Computed values

Crystal, Symmetry, Functional, G0W0/r2SCAN relative band narrowing at E_F [%], G0W0 occupied bandwidth (r2SCAN starting point) [eV], G0W0 quasiparticle weight at the Fermi level (r2SCAN starting point)
Mg1 O6 Sn1 Sr2, "Fm-3m, No. 225", G₀W₀@r2SCAN, 12, 5.38, 0.47
Br1 Cl2 In2, "P4/mmm, No. 123", G₀W₀@r2SCAN, -13, 8.63, 0.66
In3 Se4, "R-3m, No. 166", G₀W₀@r2SCAN, -4, 7.52, 0.70
TlMgGa4O8, F-43m, G₀W₀@r2SCAN, -4, 2.20, 0.57
Cl6 Cs2 Hg1 Sb1, "Fm-3m, No. 225", G₀W₀@r2SCAN, 1, 0.84, 0.65
MoO2F, P4/mmm, G₀W₀@r2SCAN, 5, 10.14, 0.62
Ba3 K1 Nb2 O12 Zr2, "P-4m2, No. 115", G₀W₀@r2SCAN, 5, 0.35, 0.59
Nb2 S6 Ta1 Tl2, "R32, No. 155", G₀W₀@r2SCAN, -3, 8.66, 0.64
Ge2 Na1 O6 Sr1, "Fm-3m, No. 225", G₀W₀@r2SCAN, 8, 11.98, 0.47
K1 O6 Sn2 Tl1, "Fm-3m, No. 225", G₀W₀@r2SCAN, 9, 9.60, 0.49
Ba1 K3 Nb4 O12, "Im-3m, No. 229", G₀W₀@r2SCAN, 1, 0.41, 0.66
S2 Ta3, "Aem2, No. 39", G₀W₀@r2SCAN, -5, 7.52, 0.71
Ba2 K1 Nb4 O12, "I4/mmm, No. 139", G₀W₀@r2SCAN, 2, 0.49, 0.63
N3 Sn1 Zn2, "Cmc21, No. 36", G₀W₀@r2SCAN, 3, 7.39, 0.59
BaNb4O6, P4/mmm, G₀W₀@r2SCAN, -1, 8.91, 0.66
Cl3 O3 Sb2, "R32, No. 155", G₀W₀@r2SCAN, -7, 0.81, 0.59
Ba2HfTaO6, Fm-3m, G₀W₀@r2SCAN, 9, 0.63, 0.64
Ge5Se6, C2/m, G₀W₀@r2SCAN, 0.00, 9.32, 0.71
cubic perovskite KBiO3, -, G₀W₀@r2SCAN, -5, 12.81, 0.52
CaBi3O6, R-3, G₀W₀@r2SCAN, -6, 5.92, 0.59
Cl3 Ge1, "R-3c, No. 167", G₀W₀@r2SCAN, -20, 1.21, 0.57
Ba3 Nb2 O7, "I4/mmm, No. 139", G₀W₀@r2SCAN, 5, 1.09, 0.61
Ba1 F1 K1 Nb2 O5, "P4/mmm, No. 123", G₀W₀@r2SCAN, 7, 0.96, 0.61
Ba2 Bi1 Cd1 O6, "I4/m, No. 87", G₀W₀@r2SCAN, 0.00, 5.12, 0.52
Ba2 N1 Nb5 O11 V3, "Amm2, No. 38", G₀W₀@r2SCAN, -3, 8.23, 0.64
F5 O7 Ta4, "C2/m, No. 12", G₀W₀@r2SCAN, 0.00, 0.40, 0.58
Rb2LiHgF6, Fm-3m, G₀W₀@r2SCAN, -6, 3.81, 0.33
Li3 O12 Sr1 Ta4, "Im-3, No. 204", G₀W₀@r2SCAN, 0.00, 0.53, 0.64
KSr3Ti2Ta2O12, P4/mmm, G₀W₀@r2SCAN, 7, 0.57, 0.59
Bi3 O12 Sr5, "P-1, No. 2", G₀W₀@r2SCAN, -25, 0.54, 0.55
Ge2 Li1 N4 Zn1, "I-4, No. 82", G₀W₀@r2SCAN, 2, 9.14, 0.53
Al1 O3 Sr1, "Pm-3m, No. 221", G₀W₀@r2SCAN, 12, 8.71, 0.48